Computed values

Calculations on Ti6SnPb (#38) with vdW-DF-C09 (remark: doubtful: it includes the strain energy of another functional's geometry) yield a mixing energy relative to Ti3Sn and Ti3Pb in the Cmcm structure of 1.835 meV atom⁻¹.